Computed values

compound, space group, functional, transport spin polarisation P_t (negative for minority spin) [%], r.m.s. velocity on the Fermi surface [10⁵ m/s], minimum directional plasma frequency [eV], ρ × λ [10⁻¹⁶ Ω m²], best-axis ρλ product [10⁻¹⁶ Ω m²], ρ_0λ along the worst transport axis [10⁻¹⁶ Ω m²]
LaRu₂Ge₂, I4/mmm, r2SCAN+rVV10, 0.00, 5.57, 3.17, 17.4, 10.3, 26.3